Computed values

HSE predicts that neutral Snᵢ in monoclinic Ag₂CdSnS₂Se₂ (space group C2, no. 5) (32-atom cell, from the pure elements) (remark: doubtful: it includes the strain energy of another functional's geometry) has a defect formation enthalpy ΔH_f of 1.7 eV.
LDA predicts that the (110) surface of Pt2Pd (space group I4/mmm) (3.9 Å film) has a WF of 5.9 eV.
r²SCAN gives SrBiCuS2Te (space group Cmcm) a calculated density of 5.716 g/cm3, a mean NN distance of 2.599 angstrom, a unit-cell edge length a of 4.109 angstrom, a b lattice parameter of 13.88 angstrom, a c lattice constant of 11.25 angstrom and an average nearest-neighbor distance around Te (CN = 2) of 2.667 angstrom.
LDA gives P_{N} (next to 4 V and 2 W) in orthorhombic V₂W₂CN₃ (space group Fmm2, no. 42) (1 in 9) a density of states within about 0.4 eV of the Fermi energy of 0.289 states/eV per atom.
HSE predicts that Si substituting for Al (site 2 of 4) in In2Al4P3Sb3 (space group P3m1) (6.25% Si) has a calculated electronic gap between occupied and empty levels of 0.000 eV.
GGA-PBEsol gives rhombohedral Co₂PtNi₂ (space group R-3m, no. 166) an atomic volume of 12 Å^3/atom.
r²SCAN gives Na_{Ag} in 2H-Ag (1 in 36) a substitution energy E_sub of 0.1 eV.
GGA-PBEsol predicts that the (11-20) surface of Co3Pd2Ni3 (space group R3m) (3.8 Å film) has a surface formation energy of 2.3 J/m2.